LaScCu₂O₄ (space group C2/m, no. 12)
functional: SevenNet-0 (machine-learned potential)
minimum optical phonon frequency ω_min at the Γ point (imaginary modes negative): 66.45 1/cm

Sc2InGaO6 (space group R3), +1.5% uniaxial strain along [1-100]
functional: HSE03
calculated band-gap energy: 4.6 eV

MgZn₅O₆ (space group R3, no. 146), (0001) in-plane biaxial strain of +2%
functional: PBEsol
lattice constant a: 5.728 angstrom
c lattice constant: 15.28 angstrom
density ρ: 5.130 g/cm3
average nearest-neighbor distance: 1.986 angstrom
shortest O–neighbor distance in the first coordination shell: 1.985 angstrom
maximum distance from O to its first-shell neighbors: 2.008 angstrom

ordered Si₀.₅Ge₀.₅ (space group P-6m2, no. 187), (10-10) in-plane biaxial strain of +2.4%, no out-of-plane cell relaxation
functional: LDA
minimum optical phonon frequency ω_min at the Γ point (imaginary modes negative): 56.98 1/cm

Ti2Pb3C3Sn2 (space group P3m1)
functional: PBEsol
ΔHf: 1.0 eV atom⁻¹

Co₃TlN (space group Pm-3m, no. 221), FM state
functional: vdW-DF
calculated band-gap energy: 0.0 eV

TaVN₂ (space group Amm2, no. 38)
functional: vdW-DF-cx
remark: doubtful: it includes the strain energy of another functional's geometry
ΔHf: -1.6 eV atom⁻¹

ordered GaP₀.₂₅As₀.₅Sb₀.₂₅ (space group Pm, no. 6), (100) in-plane biaxial strain of -1%
functional: GFN1-xTB (tight binding)
volume: 24 Å3/atom

Hf2NbSe6 (space group Immm)
functional: r2SCAN
remark: doubtful: it includes the strain energy of another functional's geometry
ΔHf: -0.9 eV atom⁻¹

Cd₂InAlO₅ (space group P6₃/mmc, no. 194)
functional: HSE06@PBE
calculated minimum direct band gap: 1.930 eV

TaSnTe4 (space group P2/m)
functional: r2SCAN+rVV10
remark: doubtful: it includes the strain energy of another functional's geometry
ΔHf: -0.3 eV atom⁻¹

ordered Mg₀.₅Cd₀.₅Te (space group R3m, no. 160), (0001) in-plane biaxial strain of -0.75%
functional: PET-OMat-S (machine-learned potential)
energy relative to the unstrained structure: 0.748 meV per atom
mean in-plane normal stress in the tension-positive convention: -0.454 GPa